DFT results

Q: What does DFT-PBE give for Cs2F6Zr in P-3m1?
A: The E_f is -3.44 eV per atom.

Task: estimate the DFT-PBEsol result for a film with its surfaces parallel to the (110) planes of Co2Pd (about 7 Å thick ({100} on the underlying cubic axes), with Cu for the outermost Pd).
Answer: density of states N(E) averaged over approximately EF ± 0.2 eV 0.925 states/eV per atom, degree of spin polarisation around EF -66.30 % and largest atomic spin magnetic moment 1.869 Bohr magnetons

Q: What does PET-OMat-S (machine-learned potential) give for a (110) slab of AlAs2Ga in P4/mmm (8.0 Å film)?
A: The γ_surf is 0.41 J m-2.

Q: What does DFT (LDA) give for the (010) surface of GeSiP2 in Cm (8.6 Å film) (remark: doubtful: it includes the strain energy of another functional's geometry)?
A: The γ_surf is 1.10 J m-2.

Q: What does DFT (LDA) give for MoO6W in Amm2 (remark: doubtful: the gap is so narrow that the bands may be crossed or inverted)?
A: The computed E_gap is 0.10 eV.

Q: What does DFT-PBE give for PbCdSeTe in R3m?
A: The computed direct band gap is 0.836 eV.

Q: What does revPBE give for AlCoMnSi in F-43m (remark: doubtful)?
A: The density of states N(E) averaged over approximately EF ± 0.4 eV is 0.692 states/eV per atom.

Task: estimate the DFT-PBE result for a (11-20) slab of AsBiGaIn in R3m (6.7 Å film).
Answer: electron affinity χ 4.23 eV

Q: What does DFT-PBEsol give for the point defect C_{N} (site 1 of 3) in N8Si6Sr in Imm2 (1 in 16)?
A: The lattice constant a is 7.845 Å, the cell parameter along the b axis is 9.401 Å, the lattice constant c is 4.829 Å, the average distance from the dopant site to its 2 nearest neighbors is 1.783 Å and the volume change per atom is 0.856 %.

Q: What does DFT-PBEsol give for RuP in Pnma?
A: The E_f is -0.64 eV per atom.

Task: estimate the PBE+D3(BJ) result for an ultrathin sheet of BiSb3Se2Te4 in Cm (1 layer).
Answer: IP 4.98 eV

Task: estimate the MACE-MPA-0 (machine-learned potential) result for Mo substituting for Fe in BaFeCoAs2 in I-4m2 (1 in 5).
Answer: substitution energy E_sub 0.35 eV